Calculated properties

Calculations on bilayer α-In2Se3 with oppositely polarized layers (tetrahedral sides outward) sliding from AbBcA BaCcB into AbBcA CbAaC registry (biaxial strain of +2%, stacking sequence read from the bottom up, capital letters denote anions) with r2SCAN+rVV10 (remark: not checked against measurements) yield a shear-type domain boundary energy (Frenkel-Kontorova) of 0.730 eV/nm, a FK-model line energy of a tensile stacking boundary of 1.300 eV/nm and a Frenkel–Kontorova soliton width for a tensile wall of 5.80 nm.